Formula & Symmetry & Case & Method & Remark & Result \\
\hline
PtSiS & Pca2_1 & at 5 GPa & DFT (r2SCAN) & - & lowest optical phonon frequency at Γ (imaginary shown as negative) 122.6 1/cm; mean clamped-ion dielectric constant 13.25; static refractive index n(0) averaged over directions 3.640 \\
Ti7TaC4 & R3m & - & r2SCAN+SOC & - & theoretical band-gap energy 0.00 eV \\
2H-niobium disulphide & P6_3/mmc & under biaxial strain of +1.2% in the (0001) plane & HSE06+D3(BJ) & - & lowest optical phonon frequency at Γ (imaginary shown as negative) 44.82 1/cm \\
Al6Ga3ZrHf2 & Fmmm & - & DFT (r2SCAN) & - & lowest optical phonon frequency at Γ (imaginary shown as negative) 70.17 1/cm \\
KPN2 & Fd-3m & - & rVV10 & - & electron effective mass 0.48 m0 \\
Ru3CaB2 & P6/mmm & - & hybrid DFT (HSE06) & - & N(E) within ~0.2 eV of EF 0.706 states/eV per atom \\
BaHfAs2O8 & C2/m & - & TASK & - & theoretical band-gap energy 5.80 eV \\
MoSi2-type Au2Al & I4/mmm & +0.5% biaxial strain in the (001) plane & EAM (force field) & without LO-TO splitting & highest optical phonon frequency at Γ 227 1/cm \\